{"compound": "amorphous indium gallium zinc oxide with an atomic ratio of In:Ga:Zn = 2:2:1", "system": "O atom (bonded to 1 Ga and 2 Zn at 1.84 to 1.95 Å), undefected host, quenched structure no. 5", "method": "r2SCAN", "remark": "such values missed their lab check; a learned potential made the glass; the sign means little, as η is near 1", "oxygen-17 quadrupolar coupling C_Q [MHz]": -3.48, "quadrupolar asymmetry parameter η_Q": 0.95}
{"compound": "amorphous indium gallium zinc oxide with an atomic ratio of In:Ga:Zn = 1:3:6", "system": "O atom (bonded to 1 Ga and 3 Zn at 1.87 to 2.43 Å), undefected host, quenched structure no. 3", "method": "r2SCAN with semicore states", "remark": "such values missed their lab check; a learned potential made the glass", "oxygen-17 quadrupolar coupling C_Q [MHz]": 3.50}
{"compound": "amorphous In-Ga-Zn oxide (In:Ga:Zn = 3:2:1)", "system": "O atom (bonded to 3 In and 1 Zn; 2.34 Å from the defect) at an O vacancy holding one H (charge -1; as H on metal; the missing O was bonded to 3 In and 1 Ga; nearest metals Ga at 1.6 Å, In at 1.7 Å, In at 2.3 Å, In at 2.5 Å and Ga at 3.7 Å)", "method": "HSE06 on r2SCAN geometries", "remark": "such values missed their lab check; a learned potential made the glass; it may ionize in a larger cell; metals trap two of the electrons, and in HSE06 such forms are almost never as stable as charge +1; the sign means little, as η is near 1", "oxygen-17 quadrupolar coupling C_Q [MHz]": 4.07}
{"compound": "amorphous indium gallium zinc oxide with an atomic ratio of In:Ga:Zn = 5:1:3", "system": "O atom (neighbours Zn at 2.11 Å (which has 4 O), In at 2.12 Å (5 O), Zn at 2.20 Å (5 O), In at 2.32 Å (5 O); 2.54 Å from the defect) at an O vacancy (charge +2; the missing O was bonded to 3 In; nearest metals In at 2.3 Å, In at 2.6 Å, In at 2.6 Å, Zn at 2.9 Å and In at 2.9 Å)", "method": "HSE06 on r2SCAN geometries", "remark": "such values missed their lab check; a learned potential made the glass", "oxygen-17 quadrupolar coupling C_Q [MHz]": -1.94, "quadrupolar asymmetry parameter η_Q": 0.14}
{"compound": "amorphous indium gallium zinc oxide with an atomic ratio of In:Ga:Zn = 2:1:3", "system": "O atom (bonded to 2 In and 1 Zn; 3.55 Å from the defect) at an O vacancy holding two H (charge 0; as two H on metals; the missing O was bonded to 1 In, 1 Ga and 2 Zn; nearest metals Ga at 1.9 Å, Zn at 2.1 Å, Zn at 2.1 Å, In at 2.4 Å and Zn at 3.3 Å)", "method": "HSE06 on r2SCAN geometries", "remark": "such values missed their lab check; a learned potential made the glass; the sign means little, as η is near 1", "oxygen-17 quadrupolar coupling C_Q [MHz]": 4.05}
{"compound": "amorphous In-Zn-O with In:Zn = 1:3", "system": "O atom (bonded to 2 In and 2 Zn; 2.89 Å from the defect) at an O vacancy (charge 0; the missing O was bonded to 1 In and 3 Zn; nearest metals Zn at 1.7 Å, Zn at 1.8 Å, In at 2.0 Å, Zn at 2.4 Å and In at 3.3 Å)", "method": "LAK on r2SCAN geometries", "remark": "such values missed their lab check; a learned potential made the glass", "oxygen-17 quadrupolar coupling C_Q [MHz]": -1.61}
{"compound": "amorphous In-Zn-O with In:Zn = 5:1", "system": "O atom (bonded to 3 In and 1 Zn at 2.05 to 2.35 Å), undefected host, quenched structure no. 1", "method": "r2SCAN", "remark": "such values missed their lab check; a learned potential made the glass; the sign means little, as η is near 1", "oxygen-17 quadrupolar coupling C_Q [MHz]": 3.53, "quadrupolar asymmetry parameter η_Q": 0.94}
{"compound": "amorphous In-Ga-Zn oxide (In:Ga:Zn = 4:2:3)", "system": "O atom (bonded to 3 In and 1 Zn; 2.67 Å from the defect) at interstitial H (charge -1; as H on metal; nearest metals In at 1.7 Å, In at 2.1 Å, Zn at 2.9 Å, Ga at 3.0 Å and In at 3.1 Å)", "method": "r2SCAN", "remark": "such values missed their lab check; a learned potential made the glass; usually not the lowest form at this charge", "oxygen-17 quadrupolar coupling C_Q [MHz]": -2.20, "quadrupolar asymmetry parameter η_Q": 0.64}
{"compound": "amorphous indium gallium zinc oxide with an atomic ratio of In:Ga:Zn = 1:4:1", "system": "O atom (bonded to 4 Ga; 3.47 Å from the defect) at an O vacancy holding two H (charge +2; as one H on metal and a hydroxyl; the missing O was bonded to 3 Ga; nearest metals Ga at 1.8 Å, Ga at 2.4 Å, Ga at 2.8 Å, Ga at 2.9 Å and Ga at 3.1 Å)", "method": "LAK on r2SCAN geometries", "remark": "such values missed their lab check; a learned potential made the glass", "oxygen-17 quadrupolar coupling C_Q [MHz]": 3.06}
{"compound": "amorphous Ga-Zn-O with Ga:Zn = 5:1", "system": "O atom (bonded to 3 Ga; 3.52 Å from the defect) at interstitial H (charge +1; as a hydroxyl; nearest metals Ga at 2.5 Å, Ga at 2.5 Å, Zn at 2.5 Å, Zn at 2.5 Å and Ga at 2.6 Å)", "method": "HSE06 on r2SCAN geometries", "remark": "such values missed their lab check; a learned potential made the glass; includes a lasting rearrangement of the glass", "oxygen-17 quadrupolar coupling C_Q [MHz]": 5.68}
{"compound": "amorphous In-Zn-O with In:Zn = 1:1", "system": "O atom (bonded to 1 In and 2 Zn; 3.63 Å from the defect) at an O vacancy (charge +2; the missing O was bonded to 1 In and 3 Zn; nearest metals Zn at 1.9 Å, In at 2.1 Å, Zn at 2.2 Å, Zn at 3.1 Å and Zn at 3.2 Å)", "method": "LAK on r2SCAN geometries", "remark": "such values missed their lab check; a learned potential made the glass", "oxygen-17 quadrupolar coupling C_Q [MHz]": 3.37}
{"compound": "amorphous In-Ga-O with In:Ga = 1:2", "system": "O atom (bonded to 1 In and 2 Ga; 3.10 Å from the defect) at interstitial H (charge +1; as a hydroxyl; nearest metals Ga at 2.4 Å, In at 2.5 Å, Ga at 2.6 Å, In at 2.7 Å and Ga at 2.8 Å)", "method": "r2SCAN", "remark": "such values missed their lab check; a learned potential made the glass", "oxygen-17 quadrupolar coupling C_Q [MHz]": 5.23, "quadrupolar asymmetry parameter η_Q": 0.56}